RPBE gives a 6-atom Ti cluster on bare TiN(111), ending in Ti (putative global minimum, unreacted with the surface) (remark: the same calculation in r2SCAN+rVV10 missed its lab check; a larger cell may hold a lower, longer shape; the slab's magnetism may be an artefact) a formation energy per atom relative to the bulk metal of 0.27 eV, a binding energy per atom relative to free atoms (positive = bound) of 4.55 eV, a fragmentation energy into adsorbed clusters of 4 and 2 atoms of 0.66 eV and a fragmentation energy into adsorbed clusters of 3 and 3 atoms of 0.51 eV. optB88-vdW//r²SCAN+rVV10 predicts that H2 adsorbed on a full inhibitor layer of hexanethiol (bound by HexSH → C6H13* + S* + ½ H2; 2.6 per nm²) on bare Mo(110) (1.54 nm² cell) (remark: r2SCAN+rVV10 missed its lab check on layers' densities and losses) has an energy of molecular adsorption, with negative values meaning bound of -0.12 eV. scalar-relativistic r²SCAN gives the Si–Ti pair (neutral atoms, isolated) (interaction energy as a fraction of the bare internuclear repulsion, lowest state identified) (remark: not checked against measurements) a screening function at r = 0.45 Å of 0.0936, a screening function at r = 0.5 Å of 0.0772, a screening function at r = 0.6 Å of 0.0553 and a screening function at r = 0.7 Å of 0.0419. r²SCAN gives diffusion of the Te(Si)-V(Si) complex in 4H-silicon carbide (path: the lowest for long-range travel within one plane, charge +1) (remark: a rival form or path lies close; the supercell may bias an open shell's anisotropy; not checked against measurements) a lowest eigenvalue of the saddle-point elastic dipole tensor relative to the orientation-averaged ground state (positive for lattice expansion) of 5.6 eV, a second-largest eigenvalue of the migration dipole tensor P_sad − ⟨P_gs⟩, ground state averaged over its orientations, positive sign for dilation of 14.3 eV and a largest principal value of the saddle-point elastic dipole tensor relative to the orientationally averaged ground-state dipole tensor (positive for lattice expansion) of 29.5 eV. DLPNO-CCSD(T)/CBS//B3LYP-D4 plus ωB97M-V/SMD solvation predicts that the wet-etch reaction in which NH₃ in water breaks the Si-Si bond of silicon modeled as a Si(OH)₃-SiH₃ cluster (associative attack at 1 molar etchant, with 3 more water molecules included explicitly) (remark: this method missed its lab check) has a ΔG‡ at 25 °C (maximum rise in G from the reactants or any prior minimum) of 107.5 kJ mol⁻¹ and a log₁₀(k_TST/s⁻¹) per bond (25 °C, [etchant] = 1 M) of -6.0. r²SCAN gives single-layer NbOBr₂ with the NbOI₂-type structure (biaxial strain of +2%, optimized from a polar starting geometry) (remark: not checked against measurements) a VBM energy with the top-side vacuum level set to zero of -5.885 eV and a conduction band edge E_c relative to the vacuum level on the upper side of -4.660 eV. B2GP-PLYP-D3(BJ)//ωB97X-D3(BJ) predicts that the gas-phase ion-pair formation e⁻ + InEt2Cl → InEt2⁺ + Cl⁻ + e⁻ (remark: not checked against measurements) has a thermochemical onset at 0 K of 6.44 eV. r²SCAN gives an O atom (bonded to 3 Ga; 2.82 Å from the defect) at an O vacancy holding one H (charge -1; as H on metal; the missing O was bonded to 4 Ga; nearest metals Ga at 1.2 Å, Ga at 1.5 Å, Ga at 3.2 Å, Ga at 3.4 Å and Ga at 3.4 Å) in amorphous Ga2O3 (remark: such values missed their lab check; a learned potential made the glass; metals trap two of the electrons, and in HSE06 such forms are almost never as stable as charge +1) an electric quadrupole coupling constant C_Q of the O-17 nucleus of 5.66 MHz and a quadrupolar asymmetry of 0.28. TASK gives V_O + S near the interface of a-HfO₂ on a-In₃GaZn₂O₈ (a-HfO₂ side of interface 1, d = 0.1 Å) (remark: one site in one model; one charge is only metastable; the glass itself may hold the carrier; the same calculation in HSE06 missed its lab check) a thermodynamic transition level ε(+1/0) relative to the valence band maximum of amorphous In₃GaZn₂O₈ of -0.08 eV. ωB97M-V/SMD//B3LYP-D4 with 12 explicit outer waters gives aqueous [AuCl2]⁻ (linear, singlet) a total IAO charge on the outer water molecules of -0.19 e. scalar-relativistic PBE0 gives an isolated pair of neutral Br and Tc atoms (lowest electronic state found, head-on collision, by centre-of-mass energy) (remark: not checked against measurements) an internuclear separation at closest approach for E = 1000 eV of 0.635 angstrom and an internuclear separation at closest approach for E = 3000 eV of 0.4586 angstrom. r²SCAN+rVV10 gives t-HfO₂ (space group P42/nmc) with 6.25% Ce placed in adjacent cation planes in turn, the planes perpendicular to c of the polar phase (fully relaxed Hf₃₀Ce₂O₆₄ supercell) a mean Born charge of cerium of 5.32 e, a mean Born charge of hafnium of 5.31 e and a mean Born charge of oxygen of -2.65 e. ωB97M-V//ωB97X-D3(BJ) predicts that the gas-phase dissociation SiH3(vinyl) → SiH2(vinyl) + H (remark: not checked against measurements) has a dissociation energy at 0 K of 3.86 eV. a collision-limit estimate on PBE0-D3(BJ) gives the gas-phase reaction [Ga(NH2)]2 → 2 Ga(NH2) (remark: not checked against measurements) a common logarithm of an upper bound on the high-pressure-limit rate constant in s⁻¹ at 200 °C of 8.5, a common logarithm of an upper bound on the high-pressure-limit rate constant in s⁻¹ at 300 °C of 10.1 and a common logarithm of an upper bound on the high-pressure-limit rate constant in s⁻¹ at 400 °C of 11.2. transition-state theory with Eckart tunneling on ωB97M-V//ωB97X-D3(BJ) gives the gas-phase ligand-exchange reaction Zn(C₂H₅)₂ + Si₂H₆ → ZnH(C₂H₅) + CH₃CH₂SiH₂SiH₃ (remark: not checked against measurements) a log₁₀[k_∞(100 °C)/(cm³ molec⁻¹ s⁻¹)] of -32.9, a log₁₀[k_∞(200 °C)/(cm³ molec⁻¹ s⁻¹)] of -29.2, a log₁₀[k_∞(300 °C)/(cm³ molec⁻¹ s⁻¹)] of -26.7 and a log₁₀[k_∞(400 °C)/(cm³ molec⁻¹ s⁻¹)] of -25.0. HSE gives an O vacancy with added N near the interface of amorphous SiO2 on amorphous InGaZnO4 (1.3 Å into the amorphous InGaZnO4 from interface 1) (remark: one site in one model; a lower structure may be missing; not checked against measurements) a binding energy of N relative to a free N atom (positive if bound), Fermi level at the CBM of amorphous InGaZnO₄ of 4.08 eV. PBE0-D3(BJ) gives the gas-phase reaction TiCp2(NEtMe)2 → TiCp2(NEtMe) + NEtMe a Ti-N bond distance to the departing ligand in the reactant complex of 1.971 angstrom, an overall Wiberg-Mayer bond order between the leaving ligand and the rest of the complex of 0.93, a relaxed force constant of the dissociating bond of 209 N/m, a net Bader charge on the leaving group in the reactant of -0.51 e and an electronic bond dissociation energy without fragment relaxation of 255 kJ mol⁻¹. BEEF-vdW + harmonic transition-state theory on rescaled rev-vdW-DF2 geometries and vibrations gives inward diffusion of Si at the Al/Sc-terminated Al3Sc(111) surface (1.1 Si atoms/nm², from its most stable site on the surface to that up to 2.15 Å deep) (remark: not checked against measurements; the saddle leads to a state with a displaced host atom) a log₁₀ rate constant (s⁻¹) at 200 °C of 2.1, a log₁₀ rate constant (s⁻¹) at 300 °C of 3.9 and a log₁₀ rate constant (s⁻¹) at 400 °C of 5.3. r²SCAN+rVV10 gives the reaction O-H* + SiH2(NHtBu)2 → O-SiH2(NHtBu)* + tBuNH2 (first ligand exchange) on α-cristobalite SiO2(101) with 4.9 single silanols per nm² (1.63 nm² cell) (remark: not checked against measurements) an E_ads before reaction (negative = bound) of -1.15 eV, an E(separated products) − E(separated reactants) of -1.21 eV, an energy of the adsorbed products relative to the separated reactants, before desorption of -1.70 eV and an E_des (product) of 0.49 eV. r²SCAN predicts that an O atom (bonded to 3 In and 1 Zn; 2.98 Å from the defect) at interstitial H (charge -1; as H on metal; nearest metals In at 1.8 Å, Zn at 2.0 Å, In at 2.8 Å, In at 2.9 Å and Ga at 2.9 Å) in amorphous 2:1:1 indium-gallium-zinc oxide (remark: not checked against measurements; a learned potential made the glass; usually not the lowest form at this charge; without the cell's charged background, about 0.2 eV higher per unit of positive charge; with the core hole its sign may differ) has a ΔE_B(O 1s, initial state) with respect to the pristine-film O average of 0.43 eV and a ΔE_B(O 1s, initial state) with respect to the same site in the defect-free cell of -0.08 eV. ωB97X-D3(BJ) gives gaseous Co(CO)(NO)(SMe2)⁻ (doublet, anion of: carbonyl(dimethyl sulfide)(nitrosyl)cobalt) a zero-point energy of 2.493 eV. ωB97M-V//ωB97X-D3(BJ) gives dissociative electron capture by gaseous MgH(OH) to give Mg(OH)⁻ and atomic hydrogen (remark: not checked against measurements) a thermochemical onset at 0 K of 1.89 eV. scalar-relativistic Hartree-Fock predicts that the Al–Ru pair (neutral atoms, isolated) (lowest-lying state found, measured from the free-atom dissociation limit) (remark: not checked against measurements) has an interaction energy at a separation of 1.8 Å of 2.682 eV and an interaction energy at a separation of 2 Å of 0.852 eV. rev-vdW-DF2 predicts that scission of surface-bound SiCl₃CH₃ into surface-bound CH₃ and SiCl₃ on Ir(111) (remark: not checked against measurements) has an energy of reaction with all species adsorbed separately of -1.08 eV. r²SCAN on r²SCAN+rVV10 geometries predicts that adsorbed atomic S on (2×1)-reconstructed Si(100) surface with each dimer atom capped by one H (adsorbed at a surface density of 0.85 × 10¹⁴ per cm²) (remark: a bond of the surface opens) has an adsorbate-induced VL shift vs. the surface before adsorption of 0.17 eV. LAK on r²SCAN geometries gives an O atom (bonded to 1 Ga and 3 Zn at 1.83 to 2.15 Å) in low-density amorphous structure of InGaZnO₄ at 5.24 grams per cubic centimetre (sample 4, generated by quenching, no defect introduced) (remark: such values missed their lab check; a learned potential made the glass) an electric quadrupole coupling constant C_Q of the O-17 nucleus of 2.95 MHz. HSE06 on r²SCAN+rVV10 geometries gives monoclinic (P21/c) ZrO₂ where Al occupies 6.25% of the cation sites and F occupies 3.12% of the anion sites (stress-free, Zr₃₀Al₂O₆₂F₂ SQS supercell, one configuration) (remark: not checked against measurements) a calculated E_g (counting any defect levels) of 5.22 eV. CCSD(T) with measured sublimation enthalpies gives the reaction Ru(acac)2(CO)2(g) + 1/3 CH3CH(CH3)OH(g) → Ru(s) + Hacac(g) + 1/3 CH3C(CH3)O(g) + 10/3 CH2CO(g) + 1/3 CO2(g) (Hacac: acetylacetone (enol), acac: acetylacetonate) a 298 K reaction enthalpy of 4.62 eV. r²SCAN + transition-state theory with r²SCAN vibrations predicts that V_Hf–V_Al complex in HfAl [Cmcm, orthorhombic] (remark: this method missed its lab check on diffusion in compounds; a lower path may exist) has a log10 D_d ∥ a (defect diffusivity in cm²/s, T = 300 °C) of -9.8. LAK on r²SCAN geometries predicts that an In atom (with a share of the trapped electrons; neighbours O at 2.03, 2.23, 2.25, 2.25 and 2.30 Å; nearest metal Zn at 2.79 Å; 2.03 Å from the defect) at an O vacancy (charge 0; the missing O was bonded to 3 In and 1 Zn; nearest metals Zn at 1.6 Å, In at 2.0 Å, In at 2.2 Å, In at 2.4 Å and In at 3.6 Å) in amorphous 5:1:3 indium-gallium-zinc oxide (remark: such values missed their lab check, which had only other elements; a learned potential made the glass; it may ionize in a larger cell) has a ¹¹⁵In quadrupolar coupling constant C_Q of -157 MHz and a quadrupolar asymmetry of 0.77. r²SCAN gives GaN (wurtzite), Fe content 8.33% of cation sites (no applied stress, one SQS realization with cell contents Ga₄₄Fe₄N₄₈, uniformly poled (one domain)) (remark: not checked against measurements) a second-order elastic constant C11 of 349 GPa, a second-order elastic constant C12 of 134 GPa, a second-order elastic constant C13 of 100 GPa, a second-order elastic constant C33 of 383 GPa and a second-order elastic constant C44 of 93 GPa. r²SCAN+rVV10//rev-vdW-DF2 predicts that C₂H₆ adsorbed on the (111) facet of CoSi₂ with Si as the terminating layer (remark: the same calculation in rev-vdW-DF2 missed its lab check on binding energies) has a harmonic Gibbs free energy of adsorption at 10 Pa and 200 °C of 0.73 eV, a harmonic Gibbs free energy of adsorption at 10 Pa and 300 °C of 0.92 eV and a harmonic Gibbs free energy of adsorption at 10 Pa and 400 °C of 1.10 eV.